{"compound": "amorphous SiO2 with 4.1 OH per nm²", "system": "etch step (*O)3SiCl + HCl(g) → (*O)2SiCl2 + *OH (HCl breaking the Si-O back bond), at the Si that starts bonded to O at 1.61, O at 1.62, O at 1.64 and Cl at 2.04 Å, whose 1.64 Å bond breaks, 1.45 nm² cell", "method": "rev-vdW-DF2//r²SCAN+rVV10", "remark": "not checked against measurements; one patch of a glass that a learned potential made; one site of one small amorphous model; the reference surface relaxed to a lower form; the surface is metastable, as it has a lower form", "binding energy of the reactant to the surface (negative if bound) [eV]": -0.43, "ΔE (separated reactants → product) [eV]": -0.62, "reaction energy at the most favourable site found (product relative to separated reactants) [eV]": -1.01}
{"compound": "short-circuited TiN(111)/Al0.67Sc0.33N(0001)/TiN(111) capacitor with a wurtzite film and Ti-terminated electrodes", "system": "12 cation planes thick, ordered alloy with zigzag chains of the rarer cation, rock-salt TiN strained to fit the film, abrupt single-domain model, at the interface that the polarization points away from", "method": "r²SCAN+rVV10", "remark": "not checked against measurements; the electrode is strained by up to 5.6%", "number of contacts from film Sc to electrode Ti, normalized by interface area [per nm²]": 14.5, "d_min(Sc_film–Ti_electrode) [Å]": 2.69, "mean contact distance between the film's scandium and the electrode's titanium atoms [Å]": 3.18}
{"compound": "ScSi", "space_group": "Cmcm", "system": "Si on Sc's site paired with one Sc vacancy", "method": "PBEsol", "remark": "the same calculation in r2SCAN missed its lab check on diffusion in compounds; its lowest form is 2 × Sc vacancy plus Si interstitial; a lower path may exist", "energy barrier for migration in the a direction, Em [eV]": 1.76, "sum of defect formation energy and migration barrier along a, stoichiometric crystal at 300 °C [eV]": 6.44, "activation energy for a-axis migration, measured from the lowest-lying metastable configuration on the path [eV]": 1.69, "saddle-point energy relative to the unreconstructed defect, along a [eV]": 1.76, "migration energy Em (∥ b) [eV]": 1.98, "activation energy Q for diffusion ∥ b, defect formation energy plus migration barrier, stoichiometric compound at 300 °C [eV]": 6.66}
{"compound": "reaction Ru(tmm)(CO)3(g) + 4 (CH3)2NNH2(g) → Ru(s) + 4 CH3NCH2(g) + 4 HCN(g) + 3 CO(g) + 7 H2(g)", "system": "tmm: trimethylenemethane", "method": "ωB97M(2) with measured sublimation enthalpies", "remark": "the same calculation in ωB97M-V missed its lab check", "ΔHr at 298 K [eV]": 6.81}
{"compound": "gaseous MoMe3⁻", "system": "quintet, anion of: trimethylmolybdenum", "method": "B2GP-PLYP-D3(BJ)//ωB97X-D3(BJ)", "remark": "the triplet is spin-contaminated, so the true gap may differ much; a ground state's spin is unsure", "electronic energy of the triplet state with respect to the quintet state [eV]": 0.13}
{"compound": "bixbyite In2O3", "system": "barium at the indium position, on the 8a site with 6 O neighbours at a mean 2.18 Å", "method": "DD-RSH-CAM", "remark": "a lower state may be missing; the host's gap may be too wide; this method missed its lab check", "(+/3+) thermodynamic transition level above the valence band edge [eV]": 1.38, "(+/3+) thermodynamic transition level below the conduction band edge [eV]": 2.30}
{"compound": "bare TiN(100)", "system": "O atom (in C3H5O2; bonded to C, and to Ti of the surface; one of 2 alike) of reacted EtCOOH (split into C3H5O2 (on Ti) and H (on Ti)), coverage 0.86 per nm²", "method": "r²SCAN ΔSCF on r²SCAN+rVV10 geometries", "remark": "its lab check passed, but had no case like this; other products may be lower", "BE(O 1s) relative to the Fermi edge with single-line experimental calibration [eV]": 532.04}
{"compound": "amorphous In-Ga-Zn-O (In:Ga:Zn = 1:2:1)", "system": "O atom (bonded to 1 In, 1 Ga and 2 Zn; 3.28 Å from the defect) at interstitial H (charge -1; as H on metal; nearest metals Ga at 1.6 Å, Zn at 2.1 Å, Ga at 2.7 Å, Ga at 3.1 Å and Ga at 3.2 Å)", "method": "r²SCAN", "remark": "not checked against measurements; a learned potential made the glass; usually not the lowest form at this charge; includes a lasting rearrangement of the glass; without the cell's charged background, about 0.2 eV higher per unit of positive charge; with the core hole its sign may differ", "O 1s XPS binding energy shift (initial-state approximation) referenced to the mean of all O sites in the defect-free film [eV]": 0.66, "initial-state O 1s core-level binding energy shift relative to the same atom in the defect-free structure [eV]": -0.02}
{"compound": "bare Al(110) following bromine adsorption, 2.2 × 10¹⁴ cm⁻² Br added", "system": "reaction Br(g) → Br(surface), 0.90 nm² cell", "method": "r²SCAN+rVV10", "remark": "this method missed its lab check", "ΔEr averaged over coverage from 0 to this value [eV]": -3.36}
{"compound": "Al-substituted rutile TiO2 (16-f.u. supercell, 2 Al_Ti, 1 oxygen vacancy)", "system": "lowest arrangement found, (101) film strained 50% of the way to the lattice of MoO2, space group P1, the ideal rutile cell's axes", "method": "LDA", "remark": "not checked against measurements; the rutile cell can't hold a distortion that may lower it; for one orientation of the dopants; undoped rutile TiO2 comes out much too soft; includes local shifts around the defects", "avg. Ti polar shift ∥ a [Å]": 0.022, "average Ti polar off-centering along b [Å]": 0.028, "mean Ti polar displacement ⟨uc⟩ [Å]": 0.034}
{"compound": "reaction SiCl(NH2)3(g) + e⁻ → Si(NH2)3⁺(g) + Cl⁻(g) + e⁻", "method": "ωB97M-V//ωB97X-D3(BJ)", "remark": "not checked against measurements", "0 K thermochemical threshold energy [eV]": 6.84}
{"compound": "O-substituted wurtzite Al0.75Sc0.25N (anion-site fraction 6.25%) with compensating cation vacancies (cation-site fraction 2.08%)", "system": "(0001) film at -3% biaxial strain, one quasi-random Al35Sc12N45O3 cell", "method": "r²SCAN+rVV10", "remark": "this method missed its lab check", "electromechanical coupling factor kt² [%]": 5.5}
{"compound": "adsorbate-free c(4×4)β GaAs(001)", "system": "reaction PH2C(CH3)3(g) → PHC(CH3)3* + H* (dissociative adsorption) at the two atoms of one dimer (bare As and bare As), the dimer is the middle one of its block, 1.28 nm² cell", "method": "HSE06-D3(BJ)//r²SCAN+rVV10", "remark": "not checked against measurements", "binding energy before reaction (negative if bound) [eV]": -0.68, "reaction energy relative to the separated reactants, product at the best site found [eV]": -0.74}
{"compound": "Ge", "system": "substitutional gallium dopant adjacent to a hydrogen interstitial defect, at the measured lattice, charge 0, atom: Ge with 1 Ga at 2.40 Å and 3 Ge at 2.44 Å, 2.4 Å from the defect", "method": "r²SCAN", "net Bader charge on Ge in the ground state [e]": -0.11, "defect-induced change in the Bader charge on germanium [e]": -0.11}
{"compound": "(0001)-oriented α-Al2O3 with its surface hydroxylated to 15.3 bridging OH per nm²", "system": "Hf atom (bonded to 4 O, and to 3 O of the surface) of intact adsorbed Hf(OMe)4, coverage 0.73 per nm²", "method": "r²SCAN ΔSCF on r²SCAN+rVV10 geometries", "remark": "not checked against measurements; less sure for a transition metal in a compound", "core-level Hf 4f7/2 binding-energy shift (relative to Hf bonded to 4 O in gaseous Hf(OMe)4) [eV]": -1.39, "initial-state part of the Hf 4f7/2 shift (relative to Hf bonded to 4 O in gaseous Hf(OMe)4) [eV]": -0.39, "final-state (screening) part of the Hf 4f7/2 shift (relative to Hf bonded to 4 O in gaseous Hf(OMe)4) [eV]": -1.00}
{"compound": "GaN", "system": "titanium interstitial migration, path: the lowest for long-range travel within one plane, charge +2", "method": "r²SCAN", "remark": "a change of spin could lower the barrier; the supercell may bias an open shell's anisotropy; not checked against measurements", "biaxial strain sensitivity of the activation energy for migration, (001) plane, tension positive [meV/%]": -73, "min. dE_m/dε over orientations (uniaxial stress ∥ [100], tensile ε > 0) [meV/%]": -93, "largest (most positive) strain coefficient of the migration energy among orientations, under uniaxial tension along [100] [meV/%]": 48}
{"compound": "bare Si(100), with buckled dimers (p(2×2))", "system": "reaction Ti(NMe2)4 → Ti(NMe2)3* + NMe2* (dissociative adsorption), 1.18 nm² cell", "method": "r²SCAN+rVV10", "remark": "crowded by its periodic images", "TS distance between the Ti and Si atoms that become bonded [Å]": 2.66, "TS distance between the N and Si atoms that become bonded [Å]": 1.81, "d(Ti–N) at the TS (bond cleaved) [Å]": 2.81, "lower limit of the transition-state imaginary frequency [cm-1]": 40}
{"compound": "Si2=N• dangling bond near the Si3N4/polar Al0.25Ga0.75N interfaces", "system": "5.2 Å into the amorphous Si3N4 from interface 1, the metal face, (0001), of Al0.25Ga0.75N against Si3N4, total charge +1, reaction: N-H + H on an anion → bare N + H2", "method": "r²SCAN", "remark": "one path at one site in one model; the bonds that change differ from those named; a lower spin state wasn't relaxed; not checked against measurements", "E(TS) − E(neutral DB) − E(H2, gas) − E(hole at Al0.25Ga0.75N VBM) [eV]": 0.44}
{"compound": "c-BN", "system": "tin at the boron position, charge +1, no free-carrier scattering, 1e20 defects/cm³, 300 K, relaxation-time approximation", "method": "HSE06 (partly with r²SCAN force constants) + T-matrix and Boltzmann transport", "remark": "the same calculation in r2SCAN missed its lab check on dopants that give free carriers; the defect's scattering is probably a little low; from a small supercell, whose images affect the defect strongly", "frequency up to which the spectral thermal conductivity integrates to 50% of κ_lat [THz]": 12, "phonon mean free path at 50% cumulative thermal conductivity [nm]": 85}
{"compound": "amorphous In-Ga-Zn-O (In:Ga:Zn = 3:1:1)", "system": "O atom (bonded to 3 In and 1 Ga; 2.51 Å from the defect) at interstitial H (charge -1; as H on metal; nearest metals Ga at 1.6 Å, Ga at 2.1 Å, Ga at 3.1 Å, In at 3.2 Å and In at 3.2 Å)", "method": "HSE06 on r²SCAN geometries", "remark": "such values missed their lab check; a learned potential made the glass; usually not the lowest form at this charge; the sign means little, as η is near 1", "C_Q (e²qQ/h) of ¹⁷O [MHz]": 1.64}
{"compound": "gaseous Mo(SiH3O)2I2", "method": "ωB97M-V//ωB97X-D3(BJ)", "remark": "the singlet is spin-contaminated, so the true gap may be twice this", "energy of the singlet state with respect to the triplet state [kJ/mol]": 28.8}
{"compound": "gas-phase dissociation SiH2(nPr)⁻ → SiH(nPr) + H⁻", "method": "ωB97M-V//ωB97X-D3(BJ)", "remark": "not checked against measurements", "ΔE_diss(0 K) [eV]": 3.26}
{"compound": "O at an interstitial site in amorphous In-Ga oxide (In:Ga = 1:5 at. ratio)", "system": "at a site where it rests at charge 0 as a peroxide ion, with O bonded to Ga at 1.91 Å, Ga at 2.04 Å, and O bonded to Ga at 2.08 Å, Ga at 2.21 Å", "method": "r²SCAN", "remark": "a learned potential made the glass; not checked against measurements, and a related check on crystals missed; one site in one model; includes a lasting rearrangement of the glass", "(2−/0) thermodynamic transition level above the valence band edge [eV]": 1.08}
{"compound": "acetic acid adsorbed on bare monoclinic ZrO2(-111)", "system": "coverage 0.75 per nm², intact", "method": "r²SCAN+rVV10", "remark": "at best metastable, as a reacted form is lower in r2SCAN+rVV10", "shortest bond from adsorbate O to surface Zr [Å]": 2.09, "shortest bond from adsorbate C to surface O [Å]": 1.43, "maximum change in C–O bond length upon adsorption [Å]": 0.139, "largest change in d(C–C) from the free to the adsorbed molecule [Å]": 0.010, "maximum change in C–H bond length upon adsorption [Å]": 0.009}